| Crystal | Symmetry | System | Theory | Result |
|---|---|---|---|---|
| cubic GaAl3Sb4 | P-43m, No. 215 | (210) facet, terminated by half a plane of GaAl, with 2 Sb beneath | r²SCAN+rVV10 | surface energy σ 1.0 J/m^2 |
| W3NiB3 | Cmcm | (001) surface, ending in WB over WB and WB | r2SCAN | electron work function 4.5 eV |